Calculated properties

In6P5As (Pm), S substituting for P (site 2 of 5), 1 in 10 by HSE06 (remark: doubtful: it includes the strain energy of another functional's geometry) → substitution energy 0.38 eV
cubic Bi2Pd3S2 (I213), neutral sulfur on the palladium site (SPd), 28-atom supercell, referenced to the pure elements by PBEsol → formation energy 1.77 eV
trigonal Al2Ta3ZrC2 (P3m1) by PBEsol (remark: without LO-TO splitting) → highest zone-center phonon 669 cm-1
monoclinic Au8Ni4Ca (C2/m), platinum-on-gold substitution (PtAu) (14-fold site), 1 in every 16 substituted by BLYP (remark: doubtful: it includes the strain energy of another functional's geometry) → substitution energy 0.03 eV
trigonal In3AuCo (P3m1) by PBEsol → volume 19.2 Å³/atom
Ba2GaBi5 (I4mm) by HSE06 → density of states within about 0.4 eV of the Fermi level 0.448 states/eV per atom
trigonal Nb3TiC2As2 (P3m1), (11-20) face, thickness t = 6.5 Å by r²SCAN → work function 4.19 eV
HoH2O2Cl (P21/m) by PBEsol+U → largest spin moment on one atom 3.946 μB
Zr2Ta4C5Si (Pm), Nb substituting for Ta (6-fold site), 1 in 8 by HSE06 → density of states within about 0.4 eV of the Fermi level 0.239 states/eV per atom
orthorhombic IrYSi (Pnma) by HSE06 → density of states within about 0.4 eV of the Fermi level 0.221 states/eV per atom
rhombohedral BaB2GeO6 (R-3), gallium-on-germanium substitution (GaGe), 1 in every 7 substituted by optB88-vdW → net spin moment of the cell 0.989 μB, largest spin moment on one atom 0.067 μB
Sr5LuO12 (Pm), far pair by SevenNet-l3i5 (machine-learned potential) (remark: doubtful: the cells may differ in a second way, such as a distortion that only some of them made, so their differences needn't come from the stated change) → interaction energy of the pair (negative for attraction) -0.495 eV
monoclinic CoFe5Ti7 (Cm) by r²SCAN (remark: doubtful) → formation energy -0.16 eV/atom
Hg5SeTe4 (Cm), (010) surface, 9.1 Å film by PBEsol+D3 (remark: doubtful: the cells may differ in a second way, such as a distortion that only some of them made, so their differences needn't come from the stated change) → electron affinity 4.15 eV
triclinic Sn3Au5In6Ag (P1), gallium-on-indium substitution (GaIn) (site 1 of 6), 1 in every 12 substituted by PET-OMat-S (machine-learned potential) → substitution energy 0.11 eV
tetragonal Au3AgPd20 (I4/mmm) by PET-OMat-S (machine-learned potential) → formation energy -0.03 eV/atom